{"formula": "O vacancy with 2 N in place of 2 O beside it near the interface of amorphous HfO2 on monolayer WSe2", "case": "2.0 Å into the amorphous HfO2 from interface 1", "xc": "HSE06+D3(BJ)", "remark": "one site in one model; the defect moves or rebonds away from this site; a nearby site is lower; a lower state of another sort isn't counted; includes a wider rearrangement of the stack; this method missed its lab check", "E_t − E_V (+1/0, ML WSe₂) [eV]": 0.93}